Cu2ZnO4 [I41/amd], temperature: 300 | r²SCAN+U | lattice thermal conductivity along the c axis at room temperature (BTE, r2SCAN+U) 7.14 W/mK | Δκ_lat/κ_lat on full isotopic enrichment of every element (r2SCAN+U, 300 K) 4.3 %
Al2O6W [P4_2/mnm, tetragonal], temperature: 300 | r²SCAN+U | lattice thermal conductivity along the c axis at room temperature (BTE, r2SCAN+U) 14.38 W/mK
3R-silver cobalt oxide, temperature: 300 | r²SCAN+U | lattice thermal conductivity along the c axis at room temperature (BTE, r2SCAN+U) 42.38 W/mK
B2MgO6Ti [R-3, rhombohedral], temperature: 300 | r²SCAN+U | lattice thermal conductivity along the c axis at room temperature (BTE, r2SCAN+U) 10.20 W/mK | ratio of lattice thermal conductivity to linear thermal expansion coefficient at room temperature (r2SCAN+U) 1.86 MW/m